First-principles data

the reaction Ru(EtCp)2(g) + 5 CH3CH2OH(g) → Ru(s) + 5 CH3CHO(g) + 7 C2H4(g) was studied in CCSD(T) with measured sublimation enthalpies, where its ΔHr at 298 K equals 6.39 eV.

the reaction Rh(MeCp)(chd)(g) + 1/4 CH3CH2OH(g) → Rh(s) + C6H6(g) + 1/4 CH2CO(g) + 3 C2H2(g) + 2 H2(g) (chd: 1,3-cyclohexadiene) was studied in CCSD(T) with measured sublimation enthalpies, where its ΔHr at 298 K equals 6.46 eV.

Within CCSD(T) with measured sublimation enthalpies, the reaction Mo(CH2CHCHCH2)3(g) + 2 H2(g) → Mo(s) + CH2CHCHCH2(g) + 4 C2H4(g) is found to have a ΔHr at 298 K of -0.41 eV.

the reaction Ir(acac)(CO)2(g) → Ir(s) + 3/2 C2H4(g) + 4 CO(g) + 1/2 H2(g) (acac: acetylacetonate) was studied in ωB97M(2) with measured sublimation enthalpies (remark: the same calculation in ωB97M-V missed its lab check), where its ΔHr at 298 K equals 3.81 eV.

Within CCSD(T) with measured sublimation enthalpies and rev-vdW-DF2's formation energy of the solid, the reaction 3 Ir(CH2CHCH2)(CO)3(g) + 5 SiH3N(CH3)2(g) → Ir3Si5(s) + 3 CH3CHCH2(g) + 5 CH3NCH2(g) + 9 CO(g) + 17/2 H2(g) is found to have a ΔHr at 298 K of 2.86 eV.

the reaction 2 Ru(EtCp)2(g) + 3 SiH2I2(g) → Ru2Si3(s) + 4 cyclo[C(CHCH3)CHCHCHCH](g) + 5 H2(g) + 3 I2(g) was studied in ωB97M-V with measured sublimation enthalpies and rev-vdW-DF2's formation energy of the solid (remark: this method missed its lab check), where its ΔHr at 298 K equals 5.99 eV.

Within ωB97M-V with measured sublimation enthalpies and rev-vdW-DF2's formation energy of the solid, the reaction Co(iPr-dad)2(g) + 2 SiH4(g) → CoSi2(s) + 2 CH3CN(g) + 6 C2H2(g) + 8 H2(g) + 2 NH3(g) (iPr-dad: 1,4-diisopropyl-1,4-diazabutadiene) (remark: this method missed its lab check) is found to have a ΔHr at 298 K of 13.72 eV.

the reaction NbH3Cp2(g) + 43/12 SiH2I2(g) → NbSi2(s) + 19/12 SiI4(g) + 10/3 CH3CCH(g) + 3 H2(g) + 5/6 HI(g) was studied in ωB97M-V with measured sublimation enthalpies and rev-vdW-DF2's formation energy of the solid (remark: this method missed its lab check), where its ΔHr at 298 K equals 3.19 eV.

Within ωB97M(2) with measured sublimation enthalpies and rev-vdW-DF2's formation energy of the solid, the reaction WCl5(g) + 9 SiH3Cl(g) → WSi2(s) + 7 SiCl2(g) + 27/2 H2(g) (remark: the same calculation in ωB97M-V missed its lab check) is found to have a ΔHr at 298 K of 5.38 eV.

the process that consumes IrCl(CO)3(g) and 2 Al(CH3)3(g) to deposit IrAl(s) and evolve Al(CH3)2Cl(g), 3 CO(g) and 4 CH3(g) was studied in ωB97M(2) with measured sublimation enthalpies and rev-vdW-DF2's formation energy of the solid (remark: the same calculation in ωB97M-V missed its lab check), where its ΔHr at 298 K equals 5.78 eV.